Mo2Ni3Si [Amm2] was studied in r²SCAN, where its mean atoms-in-molecules (AIM) charge on Mo equals 0.58 e, its mean atoms-in-molecules (AIM) charge on Ni equals -0.44 e and its mean atoms-in-molecules (AIM) charge on Si equals 0.15 e.